First-principles data

Task: estimate the r2SCAN result for Pd4Ga in Cmmm (on the lattice of Pd4Si).
Answer: density of states N(E) averaged over approximately EF ± 0.2 eV 0.471 states/eV per atom

Q: What does HSE06 give for tetragonal PtIrTiMg in I-4m2, #119?
A: The density of states N(E) averaged over approximately EF ± 0.2 eV is 0.221 states/eV per atom and the average band velocity magnitude at EF is 8.092 10⁵ m/s.

Task: estimate the SCAN result for hexagonal HfSi2 in P6_422, #181 (at the lattice parameters of TaSi2).
Answer: density of states N(E) averaged over approximately EF ± 0.2 eV 0.321 states/eV per atom

Task: estimate the r2SCAN result for L12 Ni3Ti in Pm-3m, #221 (remark: doubtful: the average over energy may be far from the value at the Fermi level itself, and can even change the other way).
Answer: density of states N(E) averaged over approximately EF ± 0.2 eV 0.398 states/eV per atom and average band velocity magnitude at EF 2.137 10⁵ m/s

Task: estimate the LDA result for rhombohedral CrY2N in R-3m, #166 ((0001) in-plane biaxial strain of +1.5%).
Answer: density of states N(E) averaged over approximately EF ± 0.2 eV 1.051 states/eV per atom, average band velocity magnitude at EF 2.075 10⁵ m/s, degree of spin polarisation around EF -15.60 % and largest single-site spin moment (m_max) 3.602 μ_B

Q: What does LDA give for TiRh7 in Fm-3m (+2% biaxial strain in the (001) plane)?
A: The density of states N(E) averaged over approximately EF ± 0.2 eV is 0.873 states/eV per atom, the total energy per atom referenced to zero strain is 14.69 meV atom⁻¹ and the ⟨σ∥⟩ (tension positive) is 8.611 GPa.

Q: What does HSE06 give for Na3Au2I in P4/mmm?
A: The density of states N(E) averaged over approximately EF ± 0.2 eV is 0.108 states/eV per atom.

Q: What does vdW-DF give for tetragonal AuRh in I4_1/amd, #141?
A: The density of states N(E) averaged over approximately EF ± 0.2 eV is 1.065 states/eV per atom, the average band velocity magnitude at EF is 2.939 10⁵ m/s, the degree of spin polarisation around EF is -42.30 % and the largest single-site spin moment (m_max) is 0.919 μ_B.

Task: estimate the r2SCAN result for Ti2Mo2Pt in I4/mmm.
Answer: density of states N(E) averaged over approximately EF ± 0.2 eV 0.517 states/eV per atom, free-carrier plasma energy averaged over all directions 4.484 eV, bare in-plane plasma frequency ωp,ab 4.903 eV, intraband plasma energy for polarisation parallel to the c axis 3.500 eV, (ρλ)_avg over directions 12.86 10⁻¹⁶ Ω m² and ρλ perpendicular to the c-axis 10.77 10⁻¹⁶ Ω m²

Task: estimate the r²SCAN+SOC result for monoclinic ordered Si0.5Sn0.5 in Cm, #8.
Answer: density of states N(E) averaged over approximately EF ± 0.2 eV 0.031 states/eV per atom

Q: What does r2SCAN give for NbInPb in Cmcm?
A: The density of states N(E) averaged over approximately EF ± 0.2 eV is 0.338 states/eV per atom.

Task: estimate the r2SCAN result for tetragonal AgMgSr in P4/nmm, #129.
Answer: density of states N(E) averaged over approximately EF ± 0.2 eV 0.620 states/eV per atom, free-carrier plasma energy averaged over all directions 5.072 eV, bare in-plane plasma frequency ωp,ab 5.719 eV, intraband plasma energy for polarisation parallel to the c axis 3.428 eV, (ρλ)_avg over directions 13.67 10⁻¹⁶ Ω m² and ρλ perpendicular to the c-axis 11.06 10⁻¹⁶ Ω m²

Task: estimate the r2SCAN result for orthorhombic CoTeI in Pmmn, #59 (at 2 GPa).
Answer: density of states N(E) averaged over approximately EF ± 0.2 eV 0.373 states/eV per atom

Q: What does HISS give for orthorhombic TaMo2TiSi4 in Pmm2, #25 (+1.5% [010] uniaxial strain)?
A: The density of states N(E) averaged over approximately EF ± 0.2 eV is 0.285 states/eV per atom, the total energy per atom referenced to zero strain is 2.759 meV atom⁻¹ and the uniaxial stress σ (positive in tension) is 4.312 GPa.

Task: estimate the LDA result for tetragonal In2Co3W in P4/mmm, #123.
Answer: density of states N(E) averaged over approximately EF ± 0.2 eV 0.928 states/eV per atom

Task: estimate the PBEsol result for tetragonal Ga4Ti2Lu in I4/mmm, #139 (uniaxial [001] strain of +3.6%, laterally clamped).
Answer: density of states N(E) averaged over approximately EF ± 0.2 eV 0.840 states/eV per atom, total energy per atom referenced to zero strain 11.10 meV atom⁻¹ and uniaxial stress σ (positive in tension) 5.636 GPa

Q: What does HSE06 give for monoclinic Ti4W in C2/m, #12 (at the lattice parameters of WMo4)?
A: The density of states N(E) averaged over approximately EF ± 0.2 eV is 0.820 states/eV per atom.

Task: estimate the r2SCAN result for tetragonal Cu3AgRh2 in P4/mmm, #123 (at the lattice parameters of Rh2AgZn3).
Answer: density of states N(E) averaged over approximately EF ± 0.2 eV 0.658 states/eV per atom, degree of spin polarisation around EF -57.50 %, largest single-site spin moment (m_max) 0.802 μ_B, free-carrier plasma energy averaged over all directions 5.075 eV, bare in-plane plasma frequency ωp,ab 5.220 eV and intraband plasma energy for polarisation parallel to the c axis 4.772 eV

Task: estimate the SCAN+rVV10 result for tetragonal Pt2TaMg in P4/mmm, #123.
Answer: density of states N(E) averaged over approximately EF ± 0.2 eV 0.335 states/eV per atom and average band velocity magnitude at EF 7.133 10⁵ m/s

Task: estimate the PBEsol result for orthorhombic Sc4Sb2AsTe in Cmmm, #65 (at the lattice parameters of Sc4Bi2AsTe).
Answer: density of states N(E) averaged over approximately EF ± 0.2 eV 0.365 states/eV per atom

Task: estimate the rMS-RPBEl result for monoclinic AlAg in Pm, #6.
Answer: density of states N(E) averaged over approximately EF ± 0.2 eV 0.271 states/eV per atom

Task: estimate the PBEsol result for tetragonal CSi2 in I-4m2, #119.
Answer: density of states N(E) averaged over approximately EF ± 0.2 eV 0.219 states/eV per atom, G_VRH 71.93 GPa, VRH-averaged elastic modulus E 187.1 GPa, elastic stiffness c11 212.2 GPa, elastic stiffness c12 107.3 GPa and elastic stiffness c13 125.0 GPa

Task: estimate the r²SCAN+SOC result for tetragonal InZnRh2 in P4/mmm, #123.
Answer: density of states N(E) averaged over approximately EF ± 0.2 eV 0.313 states/eV per atom and average band velocity magnitude at EF 6.296 10⁵ m/s

Task: estimate the r2SCAN result for orthorhombic NiYB2 in Amm2, #38 (+0.75% [100] uniaxial strain).
Answer: density of states N(E) averaged over approximately EF ± 0.2 eV 0.562 states/eV per atom, average band velocity magnitude at EF 2.841 10⁵ m/s, total energy per atom referenced to zero strain 0.450 meV atom⁻¹ and uniaxial stress σ (positive in tension) 1.264 GPa